First-principles data

formula & space group & case & functional & Si–Se nearest-neighbour bond length for charge +4 [Å] & Si off-site displacement, q = +4 [Å] & Si–Se nearest-neighbour bond length for charge 0 [Å] & Si off-site displacement, q = 0 [Å] \\
\hline
rhombohedral bismuth selenide & R3̄m & point defect Si_Se, 6c site, 3-fold coordinated by bismuth, average site–Bi distance 2.85 Å & DD-RSH-CAM & 2.36 & 2.20 & 2.38 & 0.44 \\